| crystal | space group | method | remark | excess enthalpy over a mechanical mixture of P21/c MgAlPO5 and P21/c MgInPO5 [meV/atom] |
|---|---|---|---|---|
| Mg2AlInP2O10 | P21 | RPBE | doubtful: it includes the strain energy of another functional's geometry | 4.265 |
| triclinic Al3 In1 Mg4 O20 P4 | P1, triclinic | DFT (PBEsol) | doubtful: the cell and its end members may not have kept one structure | 10.90 |